Simulation summary

vdW-DF3-opt2 gives orthorhombic Ti$_2$Mo [Cmcm, no. 63] a computed band gap of 0.00 eV.

hybrid DFT (HSE06) gives Ge5SSe3Te [I4mm] a computed band gap of 0.49 eV.